First-principles data

## CdGa4P4Se (space group R3m), +3.6% shear, axes [1-100] and [11-20]
CHGNet 0.3.0+D3(BJ) (machine-learned potential) results
energy relative to the unstrained structure: 1.126 meV/atom
shearing stress: 0.447 GPa

## Cu2SnS3 (space group Imm2), +1% biaxial strain in the (001) plane
HISS results
energy relative to the unstrained structure: 1.053 meV/atom
⟨σ_∥⟩ (tension positive): 0.843 GPa

## rock salt sodium bromide (space group Fm-3m), +2.25% shear, axes [110] and [001]
PET-OMAD-S (machine-learned potential) results
energy relative to the unstrained structure: 0.387 meV/atom
shearing stress: 0.212 GPa

## Rb2KInBr4 (space group P2/m), +2% [001] uniaxial strain, lateral dimensions fixed
WC results
energy relative to the unstrained structure: 1.148 meV/atom
longitudinal stress in uniaxial tension (+) or compression (−): 0.471 GPa